Simulation summary

With r2SCAN+rVV10, we obtain for calcium hafnium tin nitride (Ca2HfSnN4) (C2/m, #12) a magnetic moment per atom of 0.0 μ_B/atom. With r²SCAN, we obtain for TiCoB (P-62m) a magnetic moment per atom of 0.0 μ_B/atom. Calculations on sodium indium sulfide (NaIn2S3) (P-3m1, #164) with r²SCAN yield a magnetic moment per atom of 0.0 μ_B/atom. Calculations on scandium niobium nitride (Sc5NbN6) (C2/m, #12) with r²SCAN yield a magnetic moment per atom of 0.0 μ_B/atom.